Computed values

Q: What does revTPSS give for monoclinic RuBC in P2_1/m (superlattice with a 2 + 2 repeat) (remark: doubtful: it includes the strain energy of another functional's geometry)?
A: The enthalpy of formation is 0.31 eV per atom.